r2SCAN gives Hf2Zr4CO2 (space group C2/m) a mean bond length at the Zr site for 3-fold coordination of 2.304 angstrom and a mean bond length at the Hf site for 3-fold coordination of 2.269 angstrom. r2SCAN+D3(BJ) gives ordered PtSe1.4Te0.6 (space group Cm, no. 8) a density of electronic states g(E) within roughly 0.4 eV on either side of the Fermi level of 0.294 states/eV per atom.